DFT results

Calculations on HfSnS4 (P-3m1) (-1% uniaxial strain along [11-20]) with PBE+D3(BJ) yield a lattice constant a of 3.633 Å, a lattice constant c of 11.62 Å, a density of 5.353 g/cm³, a mean distance to the nearest neighbour of 2.554 Å, a shortest distance from S to its first shell of neighbours of 2.542 Å and a longest distance from S to its first shell of neighbours of 2.578 Å.